With r2SCAN meta-GGA, we obtain for Rb₃Li₂I₅ (#71) (remark: doubtful: the cell's symmetry or starting geometry may have kept it from a lower structure) a volume per atom of 38.8 Å³ per atom. Calculations on Sr₂PdO₄ (#65) with r2SCAN+D3(BJ) yield a formation energy per atom of -2.00 eV per atom. Calculations on Cd₃Hg₃Se₂Te₄ (#8) with r2SCAN+rVV10 (remark: doubtful: the gap is so narrow that the bands may be inverted) yield a CBM effective mass of 0.03 m₀. Calculations on MgPd2Ga (P4/mmm) with HSE06 hybrid DFT (remark: doubtful: it relaxed to a cell whose proportions differ from the given one's by over 8%) yield a density of electronic states g(E) within roughly 0.2 eV on either side of the Fermi level of 0.273 states/eV per atom and a ⟨vF⟩ of 9.672 10⁵ m/s. With r2SCAN+D3(BJ), we obtain for CdAt₂ (#166) (P = 1.5 GPa) a volume per atom of 36.6 Å³ per atom. Calculations on AlB₂P₂As (#119) with PET-OMat-S (machine-learned potential) yield a volume per atom of 15.3 Å³ per atom. With MACE-MPA-0 (machine-learned potential), we obtain for Sn₆Si₃Ge (#160) (+0.5% [112̄0] uniaxial strain) (remark: without LO-TO splitting) a highest Γ-point phonon frequency of 300 cm⁻¹. Calculations on In₄LiI₅ (#166) with HSE06 hybrid DFT yield a computed band-gap energy of 1.62 eV. Calculations on AuAgBr6 (R-3) with DFT (PBEsol) yield a G_VRH of 6.21 GPa, a Hill-averaged Young's modulus of 16.32 GPa, a c11 of 20.35 GPa, a c12 of 6.70 GPa, a c13 of 19.77 GPa and a c33 of 38.17 GPa. Calculations on KB₂SbO₆ (#148) with r2SCAN+D3(BJ) (remark: doubtful) yield an orientationally averaged effective hole mass (harmonic average) of 3.164 m₀. Calculations on TaNbW₈Mo₂ (#8) with DFT (PBEsol) (remark: doubtful: it relaxed to a cell whose proportions differ from the given one's by over 8%) yield a compression modulus of 294 GPa. Calculations on Y₈Ru₂CoNi (#89) with MS0 yield a formation energy per atom of -0.20 eV per atom. With r2SCAN meta-GGA, we obtain for PtNiCu₂ (#119) a phonon-limited basal-plane resistivity at 300 K of 9.659 uOhm cm, a phonon-limited electrical resistivity ρc at 300 K of 14.14 uOhm cm, an electron-phonon mass enhancement parameter λ of 0.117 and an electronic MFP λe (T = 300 K) of 14.00 nm. Calculations on SrLa₂TiO₆ (#148) with SevenNet-l3i5 (machine-learned potential) yield a compression modulus of 86 GPa. Calculations on LuRhPt (#74) with DFT (PBEsol) yield a volume per atom of 17.2 Å³ per atom. With DFT-LDA, we obtain for Zr₂RuZn (#123) (remark: doubtful) a ⟨vF⟩ of 3.307 10⁵ m/s.